Crystal; Symmetry; Functional; Remark; ΘD (elastic) [K]
MnFeNi; #156; DFT (PBEsol); -; 609.9
Bi2VSbO8; #2; SevenNet-0 (machine-learned potential); -; 373.6
Hg3ZnS2Te2; #8; DFT (PBEsol); -; 166.3
Hf2TaW2C5; #12; PET-OMat-S (machine-learned potential); -; 515.6
ZnCdHg2S3Se; #25; DFT-LDA; -; 200.1
Fe8Co4Ni3Pd; #25; EAM (force field); -; 332.4
ordered Mg0.6Zn0.4O; #12; DFT (PBEsol); -; 689.0
TiNi5BSi2; #38; MACE-MPA-0 (machine-learned potential); -; 445.5
ordered Sr0.25Ca0.75; #221; SevenNet-l3i5 (machine-learned potential); -; 173.4
RhNi4; #71; MACE-MPA-0 (machine-learned potential); -; 464.1
La7Sc; P-6m2; PET-OMat-S (machine-learned potential); -; 120.3
BaSrLiReO6; #216; SevenNet-l3i5 (machine-learned potential); -; 361.4
PdIrGe; #6; PET-OMat-S (machine-learned potential); -; 242.1
InGa4As5; I-4; DFT (PBEsol); -; 307.1
AuAlC2N4; C2/m; DFT (PBE); -; 413.8
AgCu; #156; DFT (PBEsol); -; 277.7
MgZnSi2O6; #15; rigid-ion Morse (force field); -; 591.2
LaYScAlO6; R3; SevenNet-l3i5 (machine-learned potential); -; 547.6
SnSi7Ge3C5; Cm; MACE-MPA-0 (machine-learned potential); -; 429.5
Mo2WO9; #65; r2SCAN meta-GGA; -; 655.7
SrCaSn2O6; #225; SevenNet-l3i5 (machine-learned potential); -; 544.1
ordered Mg0.75Zn0.25Se; #166; DFT (PBEsol); -; 358.8
Cd2TeS; P-4m2; PET-OMat-S (machine-learned potential); -; 181.8
Si3GeSn2; Imm2; PET-MAD-S 1.6 (machine-learned potential); -; 326.7
Na2TaNbO6; #146; DFT (PBEsol); -; 499.0
Al4PAs2Sb; Cmmm; PET-OMat-S (machine-learned potential); -; 335.0
Hg3Cd2SeTe4; #8; Stillinger-Weber (force field); -; 162.8
LiAg2NbS4; #111; DFT (PBEsol); -; 195.6
ordered Sc0.5In0.5N; #123; PET-OMAD-S (machine-learned potential); -; 609.4
In4As2PSb; #82; PBE+D3(BJ); doubtful; 227.0
AlP3O9; #9; MACE-MPA-0 (machine-learned potential); -; 661.2
WMoS2O2; #65; PET-MAD-S 1.6 (machine-learned potential); -; 496.2